Simulation summary

crystal & space group & system & functional & surface energy per unit area [J/m2] \\
\hline
(110) TiPtO4 surface & I41md, #109 & 13.8-Å-thick slab & MACE-MPA-0+D3(BJ) (machine-learned potential) & 1.66 \\